Simulation summary

formula	system	theory	remark	adsorption energy before reaction (negative if bound) [eV]	reaction energy (from the separated reactants to the product) [eV]
Ge(110) capped by a monolayer of H, one on each topmost Ge	etch step Cl2(g) → Cl (on a further H) + Cl (on the site's own Ge and its neighbour Ge), with the surface's Ge-Ge (the named bond) and Ge-Ge and Ge-H parted, which frees HCl (the first reaction of Cl2 near the Ge-Ge back bond of (*Ge)(*GeH)GeCl2; once the site has reacted with 1 HCl), 1.36 nm² surface cell	rev-vdW-DF2//r2SCAN+rVV10	not checked against measurements	-0.30	-1.68